Relaxed structures from a DFT study of TiI adsorbed on Al-terminated Al3Ti(110) precovered with 10.7 C per nm²

They can include metastable forms and reference structures, such as a clean host or a free molecule. Learned potentials proposed many of the starting structures, and made any amorphous part.

A slab (Al66C15ITi19), relaxed in rev-vdW-DF2 with the first 48 atoms held:
101
Lattice="10.842 0 0 -2.7105 12.9145 0 0 0 25" pbc="T T F"
Al 1.355 2.152 6
Al 4.066 2.152 6
Al 6.776 2.152 6
Al 9.487 2.152 6
Al -1.355 6.457 6
Al 1.355 6.457 6
Al 4.066 6.457 6
Al 6.776 6.457 6
Al -1.355 10.762 6
Al 1.355 10.762 6
Al 4.066 10.762 6
Al 6.776 10.762 6
Al 0 0 7.355
Ti 2.711 0 7.355
Al 5.421 0 7.355
Ti 8.132 0 7.355
Ti 0 4.305 7.355
Al 2.71 4.305 7.355
Ti 5.421 4.305 7.355
Al 8.132 4.305 7.355
Al 0 8.61 7.355
Ti 2.711 8.61 7.355
Al 5.421 8.61 7.355
Ti 8.131 8.61 7.355
Al 1.355 2.152 8.71
Al 4.066 2.152 8.71
Al 6.776 2.152 8.71
Al 9.487 2.152 8.71
Al -1.355 6.457 8.71
Al 1.355 6.457 8.71
Al 4.066 6.457 8.71
Al 6.776 6.457 8.71
Al -1.355 10.762 8.71
Al 1.355 10.762 8.71
Al 4.066 10.762 8.71
Al 6.776 10.762 8.71
Ti 0 0 10.066
Al 2.711 0 10.066
Ti 5.421 0 10.066
Al 8.132 0 10.066
Al 0 4.305 10.066
Ti 2.71 4.305 10.066
Al 5.421 4.305 10.066
Ti 8.132 4.305 10.066
Ti 0 8.61 10.066
Al 2.711 8.61 10.066
Ti 5.421 8.61 10.066
Al 8.131 8.61 10.066
Al 4.057 10.78 11.243
Al 6.635 2.088 11.281
Al 9.466 6.493 11.311
Al 1.263 10.793 11.325
Al 4.03 2.213 11.368
Al 6.748 6.58 11.448
Al -1.384 10.743 11.392
Al 6.769 10.731 11.356
Al 1.355 2.043 11.478
Al 9.444 2.135 11.549
Al 1.385 6.453 11.498
Al 4.085 6.624 11.498
C 9.457 4.34 11.583
Ti 5.744 4.232 12.679
Al 2.037 12.878 12.712
Al -0.016 8.511 12.796
Ti 4.825 12.76 12.817
Ti 0.229 4.215 12.928
Al 5.467 8.826 12.934
Ti 2.89 9.123 12.87
Al 2.861 4.542 12.951
C 3.23 1.274 13.064
Al 7.582 12.736 13.093
C 4.229 10.675 13.278
C 8.932 1.294 13.359
Al 8.349 4.538 13.368
C 6.867 5.878 13.416
C 1.307 5.826 13.531
C 4.032 7.465 13.458
Ti -0.698 12.545 13.472
Ti 8.514 9.912 13.839
Al 7.289 2.212 13.913
Al 1.871 2.25 14.144
C 6.043 0.702 14.151
Al 4.631 2.185 14.199
C 4.413 4.153 14.171
Al 7.629 7.403 14.317
C -1.308 7.81 14.25
C 1.401 8.909 14.313
Al 5.051 6.051 14.391
C 6.758 9.1 14.368
Al 2.348 7.157 14.455
Al 10.097 2.225 14.617
C 9.86 4.183 14.602
Al 1.216 10.893 14.552
C 0.684 0.782 14.706
Al 6.016 10.866 14.725
Al -0.338 6.037 14.76
C -0.749 10.797 15
Al 3.559 11.795 15.055
Ti -0.181 8.88 15.508
Al -2.293 11.972 15.655
I 0.392 6.786 17.348

A slab (Al66C15ITi19), relaxed in rev-vdW-DF2 with the first 48 atoms held:
101
Lattice="10.842 0 0 -2.7105 12.9145 0 0 0 25" pbc="T T F"
Al 1.355 2.152 6
Al 4.066 2.152 6
Al 6.776 2.152 6
Al 9.487 2.152 6
Al -1.355 6.457 6
Al 1.355 6.457 6
Al 4.066 6.457 6
Al 6.776 6.457 6
Al -1.355 10.762 6
Al 1.355 10.762 6
Al 4.066 10.762 6
Al 6.776 10.762 6
Al 0 0 7.355
Ti 2.711 0 7.355
Al 5.421 0 7.355
Ti 8.132 0 7.355
Ti 0 4.305 7.355
Al 2.71 4.305 7.355
Ti 5.421 4.305 7.355
Al 8.132 4.305 7.355
Al 0 8.61 7.355
Ti 2.711 8.61 7.355
Al 5.421 8.61 7.355
Ti 8.131 8.61 7.355
Al 1.355 2.152 8.71
Al 4.066 2.152 8.71
Al 6.776 2.152 8.71
Al 9.487 2.152 8.71
Al -1.355 6.457 8.71
Al 1.355 6.457 8.71
Al 4.066 6.457 8.71
Al 6.776 6.457 8.71
Al -1.355 10.762 8.71
Al 1.355 10.762 8.71
Al 4.066 10.762 8.71
Al 6.776 10.762 8.71
Ti 0 0 10.066
Al 2.711 0 10.066
Ti 5.421 0 10.066
Al 8.132 0 10.066
Al 0 4.305 10.066
Ti 2.71 4.305 10.066
Al 5.421 4.305 10.066
Ti 8.132 4.305 10.066
Ti 0 8.61 10.066
Al 2.711 8.61 10.066
Ti 5.421 8.61 10.066
Al 8.131 8.61 10.066
Al -1.357 10.663 11.254
Al 6.777 10.743 11.262
Al 1.311 10.835 11.329
Al 4.078 10.859 11.274
Al 6.669 2.015 11.393
Al 1.329 2.145 11.39
Al -1.349 6.543 11.355
Al 6.751 6.592 11.439
Al 4.022 2.13 11.488
Al 9.332 2.222 11.497
Al 1.413 6.446 11.502
Al 4.096 6.637 11.521
C 9.463 4.415 11.621
Ti 5.808 4.265 12.674
Al -0.003 8.614 12.705
Ti -0.317 12.608 12.81
Al 2.418 12.857 12.793
Al 5.546 8.876 12.911
Ti 2.942 9.149 12.859
Ti 0.23 4.196 12.976
Al 2.902 4.495 12.995
Ti 5.324 12.579 12.989
Al 10.601 0.773 13.252
C 4.286 10.693 13.305
C 3.538 1.205 13.392
Al 8.386 4.612 13.435
C 6.896 5.932 13.439
C 1.404 5.826 13.51
C 4.076 7.528 13.479
Ti 8.165 10.438 13.658
Al 7.689 2.147 14.065
C -1.212 7.762 14.067
C 7.03 12.043 14.134
C 6.398 0.686 14.193
Al 2.021 2.232 14.168
Al 4.993 2.225 14.211
C 4.5 4.171 14.189
Al 7.737 7.506 14.196
C 1.365 8.994 14.257
Al 5.087 6.084 14.37
Al 2.357 7.226 14.431
C 6.813 9.136 14.431
Al 1.23 10.991 14.457
C -0.929 4.428 14.638
C -0.792 11.028 14.617
Al -0.188 6.175 14.729
Al 5.735 10.669 14.951
C 0.577 1.394 15.139
Al 3.529 11.866 15.189
Al 9.9 2.618 15.293
Ti -0.349 9.023 15.294
Al -2.066 12.402 15.324
I 0.152 7.216 17.381

A slab (Al66C15ITi19), relaxed in rev-vdW-DF2 with the first 48 atoms held:
101
Lattice="10.842 0 0 -2.7105 12.9145 0 0 0 25" pbc="T T F"
Al 1.355 2.152 6
Al 4.066 2.152 6
Al 6.776 2.152 6
Al 9.487 2.152 6
Al -1.355 6.457 6
Al 1.355 6.457 6
Al 4.066 6.457 6
Al 6.776 6.457 6
Al -1.355 10.762 6
Al 1.355 10.762 6
Al 4.066 10.762 6
Al 6.776 10.762 6
Al 0 0 7.355
Ti 2.711 0 7.355
Al 5.421 0 7.355
Ti 8.132 0 7.355
Ti 0 4.305 7.355
Al 2.71 4.305 7.355
Ti 5.421 4.305 7.355
Al 8.132 4.305 7.355
Al 0 8.61 7.355
Ti 2.711 8.61 7.355
Al 5.421 8.61 7.355
Ti 8.131 8.61 7.355
Al 1.355 2.152 8.71
Al 4.066 2.152 8.71
Al 6.776 2.152 8.71
Al 9.487 2.152 8.71
Al -1.355 6.457 8.71
Al 1.355 6.457 8.71
Al 4.066 6.457 8.71
Al 6.776 6.457 8.71
Al -1.355 10.762 8.71
Al 1.355 10.762 8.71
Al 4.066 10.762 8.71
Al 6.776 10.762 8.71
Ti 0 0 10.066
Al 2.711 0 10.066
Ti 5.421 0 10.066
Al 8.132 0 10.066
Al 0 4.305 10.066
Ti 2.71 4.305 10.066
Al 5.421 4.305 10.066
Ti 8.132 4.305 10.066
Ti 0 8.61 10.066
Al 2.711 8.61 10.066
Ti 5.421 8.61 10.066
Al 8.131 8.61 10.066
Al -1.355 10.791 11.224
Al 6.651 2.1 11.277
Al 4.042 2.199 11.34
Al 4.077 10.716 11.303
Al 1.298 10.758 11.301
Al 6.753 10.75 11.315
Al 1.376 6.393 11.429
Al 1.393 2.036 11.495
Al 9.417 2.171 11.509
Al 6.716 6.522 11.476
Al 4.051 6.606 11.529
C 9.442 4.388 11.602
Al 9.42 6.646 11.64
Ti 5.725 4.182 12.706
Al 0.157 8.514 12.662
Al 1.926 12.851 12.688
Ti 4.698 12.751 12.834
Ti 0.218 4.126 12.898
Al 2.851 4.434 12.881
Al 5.461 8.662 12.886
Al 7.461 12.792 12.92
C 3.121 1.228 12.973
Ti 2.88 9.086 12.998
C 8.798 1.301 13.295
Ti 8.455 9.497 13.271
Ti -0.826 12.434 13.315
Al 8.344 4.491 13.439
C 1.317 5.696 13.378
C 4.225 10.668 13.448
C 6.82 5.813 13.5
C 3.955 7.415 13.552
C -1.341 7.502 13.657
Al 7.166 2.189 13.943
C 5.917 0.671 14.189
Al 1.789 2.105 14.168
Al 4.48 2.126 14.237
C 4.349 4.09 14.159
C 6.823 9.006 14.235
C 1.308 8.824 14.314
Al 4.975 5.965 14.383
Al 2.191 7.043 14.517
Al 7.664 7.272 14.484
Al 6.054 10.766 14.488
C 0.556 0.6 14.563
Al 10.009 2.126 14.597
C 9.894 4.081 14.617
Al 0.947 10.761 14.559
C -1.054 10.536 14.658
Al -0.201 5.898 14.785
Al 3.254 11.743 14.998
Ti -0.505 8.585 15.233
Al 8.341 11.732 15.434
I 8.519 7.322 17.118

A slab (Al66C15ITi19), relaxed in rev-vdW-DF2 with the first 48 atoms held:
101
Lattice="10.842 0 0 -2.7105 12.9145 0 0 0 25" pbc="T T F"
Al 1.355 2.152 6
Al 4.066 2.152 6
Al 6.776 2.152 6
Al 9.487 2.152 6
Al -1.355 6.457 6
Al 1.355 6.457 6
Al 4.066 6.457 6
Al 6.776 6.457 6
Al -1.355 10.762 6
Al 1.355 10.762 6
Al 4.066 10.762 6
Al 6.776 10.762 6
Al 0 0 7.355
Ti 2.711 0 7.355
Al 5.421 0 7.355
Ti 8.132 0 7.355
Ti 0 4.305 7.355
Al 2.71 4.305 7.355
Ti 5.421 4.305 7.355
Al 8.132 4.305 7.355
Al 0 8.61 7.355
Ti 2.711 8.61 7.355
Al 5.421 8.61 7.355
Ti 8.131 8.61 7.355
Al 1.355 2.152 8.71
Al 4.066 2.152 8.71
Al 6.776 2.152 8.71
Al 9.487 2.152 8.71
Al -1.355 6.457 8.71
Al 1.355 6.457 8.71
Al 4.066 6.457 8.71
Al 6.776 6.457 8.71
Al -1.355 10.762 8.71
Al 1.355 10.762 8.71
Al 4.066 10.762 8.71
Al 6.776 10.762 8.71
Ti 0 0 10.066
Al 2.711 0 10.066
Ti 5.421 0 10.066
Al 8.132 0 10.066
Al 0 4.305 10.066
Ti 2.71 4.305 10.066
Al 5.421 4.305 10.066
Ti 8.132 4.305 10.066
Ti 0 8.61 10.066
Al 2.711 8.61 10.066
Ti 5.421 8.61 10.066
Al 8.131 8.61 10.066
Al 1.237 2.129 11.318
Al 6.596 2.103 11.279
Al 1.482 6.366 11.342
Al 9.453 6.478 11.267
Al 4.074 10.747 11.321
Al 1.345 10.791 11.283
Al 3.944 2.273 11.419
Al 6.781 6.563 11.448
Al 6.793 10.757 11.364
Al 9.353 2.247 11.495
Al 4.117 6.633 11.542
Al -1.321 10.635 11.521
C 9.462 4.399 11.621
Al 4.872 0.099 12.706
Ti 5.807 4.321 12.731
Al 10.31 0.04 12.794
Ti 4.867 12.775 12.831
Ti 0.297 4.273 12.88
Al 5.409 8.679 12.941
Ti 8.347 8.693 12.933
Ti 2.864 8.996 12.928
Ti -0.588 12.782 12.928
Al 0.165 7.854 12.963
Al 2.932 4.683 13.124
C 3.43 1.379 13.22
C 8.937 1.37 13.295
C 6.936 5.877 13.417
C 1.245 5.981 13.423
C 4.273 10.648 13.422
Al 8.467 4.601 13.478
C 3.968 7.378 13.63
C -1.123 10.552 13.763
Al 7.331 2.258 13.904
Al 1.888 2.288 13.977
Al 0.98 10.85 13.992
C 6.866 8.942 14.201
C 6.14 0.723 14.262
C 4.521 4.223 14.298
C 1.294 8.926 14.292
Al 6.234 10.778 14.342
C 0.753 0.663 14.409
Al 4.733 2.262 14.364
C -1.345 7.475 14.408
Al 10.176 2.165 14.565
Al 5.175 6.078 14.618
C -0.83 4.11 14.665
Al 2.252 7.169 14.745
Al 7.533 7.195 14.891
Al 3.291 11.745 14.914
Al -0.138 5.919 15
Al -2.214 11.723 15.048
Ti -0.554 9.123 15.178
I -1.292 10.637 17.427

A slab (Al66C15Ti18), relaxed in rev-vdW-DF2 with the first 48 atoms held:
99
Lattice="10.842 0 0 -2.7105 12.9145 0 0 0 25" pbc="T T F"
Al 1.355 2.152 6
Al 4.066 2.152 6
Al 6.776 2.152 6
Al 9.487 2.152 6
Al -1.355 6.457 6
Al 1.355 6.457 6
Al 4.066 6.457 6
Al 6.776 6.457 6
Al -1.355 10.762 6
Al 1.355 10.762 6
Al 4.066 10.762 6
Al 6.776 10.762 6
Al 0 0 7.355
Ti 2.711 0 7.355
Al 5.421 0 7.355
Ti 8.132 0 7.355
Ti 0 4.305 7.355
Al 2.71 4.305 7.355
Ti 5.421 4.305 7.355
Al 8.132 4.305 7.355
Al 0 8.61 7.355
Ti 2.711 8.61 7.355
Al 5.421 8.61 7.355
Ti 8.131 8.61 7.355
Al 1.355 2.152 8.71
Al 4.066 2.152 8.71
Al 6.776 2.152 8.71
Al 9.487 2.152 8.71
Al -1.355 6.457 8.71
Al 1.355 6.457 8.71
Al 4.066 6.457 8.71
Al 6.776 6.457 8.71
Al -1.355 10.762 8.71
Al 1.355 10.762 8.71
Al 4.066 10.762 8.71
Al 6.776 10.762 8.71
Ti 0 0 10.066
Al 2.711 0 10.066
Ti 5.421 0 10.066
Al 8.132 0 10.066
Al 0 4.305 10.066
Ti 2.71 4.305 10.066
Al 5.421 4.305 10.066
Ti 8.132 4.305 10.066
Ti 0 8.61 10.066
Al 2.711 8.61 10.066
Ti 5.421 8.61 10.066
Al 8.131 8.61 10.066
Al -1.324 10.697 11.221
Al 4.069 2.194 11.341
Al 1.321 10.71 11.283
Al 4.129 10.667 11.303
Al 6.813 10.715 11.341
Al 6.804 2.163 11.406
Al 9.515 2.236 11.381
Al 1.336 6.403 11.432
Al 6.66 6.471 11.399
Al 1.418 2.116 11.479
C 9.443 4.393 11.54
Al 3.999 6.567 11.499
Al 9.383 6.613 11.55
Ti 5.502 4.201 12.695
Al 1.59 12.815 12.689
Al 0.126 8.373 12.838
Al 5.466 8.54 12.827
Al 7.074 12.907 12.779
C 8.352 1.434 12.893
Ti 0.118 4.165 12.905
Al 2.717 4.444 12.941
Ti 4.283 12.738 12.868
C 2.867 1.281 12.963
Ti 2.846 9.112 13.015
Al 8.154 4.43 13.213
Ti -1.161 12.548 13.167
C 6.648 5.758 13.398
Ti 8.483 9.477 13.387
C 1.22 5.757 13.454
C -1.489 7.445 13.544
C 3.917 7.391 13.467
C 4.063 10.726 13.554
C 5.606 0.661 14.229
Al 1.49 2.159 14.165
Al 6.921 2.173 14.167
C 4.22 4.097 14.221
Al 4.207 2.14 14.261
Al 7.544 7.209 14.291
C 1.372 8.847 14.305
C 6.755 8.978 14.251
C 0.116 0.758 14.398
Al 5.895 10.719 14.431
Al 9.553 2.213 14.472
C 9.663 4.186 14.471
Al 4.877 5.974 14.47
Al 2.2 7.081 14.506
C -1.385 10.879 14.451
Al -0.49 6.042 14.572
Al 0.531 10.556 14.673
Al 2.81 11.687 14.944
Al 8.015 11.933 15.328
